First-principles data

r²SCAN run on monoclinic Rh2B3 in C2/m, spin-restricted finished: heat of formation = -0.19 eV per atom
r²SCAN run on hexagonal FeTiSi in P-62m finished: maximum local magnetic moment = 2.00 μB, saturation magnetisation μ_0M_s = 0.00 T, Fermi-level spin polarization magnitude = 0.0 %